Simulation summary

With MACE-MPA-0+D3(BJ) (machine-learned potential), we obtain for Se [P3121] (+3.6% shear strain between [0001] and [11-20]) (remark: doubtful: it relaxed to a cell whose proportions differ from the given one's by over 8%) a strain-induced change in total energy of 1.233 meV atom⁻¹ and a stress in shear of 0.376 GPa.
Calculations on CoCu [P63/mmc] (+1.6% uniaxial strain along [1-100], other dimensions held) with MACE-MPA-0 (machine-learned potential) yield a strain-induced change in total energy of 2.583 meV atom⁻¹ and an axial stress under uniaxial loading (tensile positive) of 4.445 GPa.
With PBE, we obtain for MgSb2O6 [P42/mnm] (+3% biaxial strain in the (001) plane) a strain-induced change in total energy of 17.07 meV atom⁻¹ and an avg. in-plane stress (+ = tension) of 7.694 GPa.
With PET-OMAD-S (machine-learned potential), we obtain for γ-titanium monohydride [P42/mmc, tetragonal] ((001) biaxial strain, ε = -1.5%) a strain-induced change in total energy of 1.389 meV atom⁻¹ and an avg. in-plane stress (+ = tension) of -1.624 GPa.
With MACE-MPA-0 (machine-learned potential), we obtain for Pb2TiSnO6 [Pmm2, orthorhombic] ((100) biaxial strain, ε = +2%) a strain-induced change in total energy of 5.269 meV atom⁻¹ and an avg. in-plane stress (+ = tension) of 2.855 GPa.
With PBEsol, we obtain for Ba2H3NO6 [P-62m, hexagonal] ((0001) biaxial strain, ε = +3.6%) a strain-induced change in total energy of 8.771 meV atom⁻¹ and an avg. in-plane stress (+ = tension) of 3.208 GPa.
Calculations on Fe3AlH [Pm-3m] (-1.6% uniaxial strain along [110]) with MACE-MPA-0 (machine-learned potential) yield a strain-induced change in total energy of 2.033 meV atom⁻¹ and an axial stress under uniaxial loading (tensile positive) of -4.267 GPa.
Calculations on HfZrNbN3 [I4mm, tetragonal] ((110) biaxial strain, ε = +1%) with r2SCAN yield a strain-induced change in total energy of 4.237 meV atom⁻¹ and an avg. in-plane stress (+ = tension) of 6.187 GPa.
With SevenNet-l3i5 (machine-learned potential), we obtain for SnSi5C6 [P3m1, trigonal] (+3% [11-20] uniaxial strain) a strain-induced change in total energy of 9.567 meV atom⁻¹ and an axial stress under uniaxial loading (tensile positive) of 8.979 GPa.
Calculations on RuSTe [Cm, monoclinic] ((001) biaxial strain, ε = -2%) with SevenNet-l3i5 (machine-learned potential) yield a strain-induced change in total energy of 5.113 meV atom⁻¹ and an avg. in-plane stress (+ = tension) of -1.918 GPa.
Calculations on hollandite-type RbRu4O8 ((001) biaxial strain, ε = +1.2%) with PET-OMAD-S (machine-learned potential) yield a strain-induced change in total energy of 2.215 meV atom⁻¹ and an avg. in-plane stress (+ = tension) of 2.478 GPa.
With optB88-vdW, we obtain for WMo2S6 [Cm, monoclinic] (-0.75% [010] uniaxial strain) a strain-induced change in total energy of 0.679 meV atom⁻¹ and an axial stress under uniaxial loading (tensile positive) of -1.584 GPa.